Simulation summary

With harmonic transition-state theory on optB88-vdW//rev-vdW-DF2, we obtain for the reaction Rh(CH2CHCHCH2)(Cp)* → Rh(CH2CHCHCH2)* + (Cp)* on Rh(111) precovered with 5.7 NH per nm² (1.57 nm² cell) (remark: the same calculation in rev-vdW-DF2 missed its lab check on clean surfaces' barriers; an adsorbate's ring lies on the surface, and has nearly left its metal; an adsorbed state may be short-lived; may be too fast, as any rise to the separated fragments isn't counted) a log₁₀ of the forward rate constant kf (s⁻¹) at 200 °C of 12.2, a log₁₀ of the forward rate constant kf (s⁻¹) at 300 °C of 12.3 and a log₁₀ of the forward rate constant kf (s⁻¹) at 400 °C of 12.4.
Calculations on the reaction AlH(Cp)* → AlH* + (Cp)* on Al/Ru-terminated RuAl(110) with harmonic transition-state theory on r2SCAN+rVV10//rev-vdW-DF2 (remark: the same calculation in rev-vdW-DF2 missed its lab check on barriers; an adsorbate's ring lies on the surface, and has nearly left its metal; the slab's lower magnetic state isn't used) yield a log₁₀ of the forward rate constant kf (s⁻¹) at 200 °C of 8.7, a log₁₀ of the forward rate constant kf (s⁻¹) at 300 °C of 9.7 and a log₁₀ of the forward rate constant kf (s⁻¹) at 400 °C of 10.4.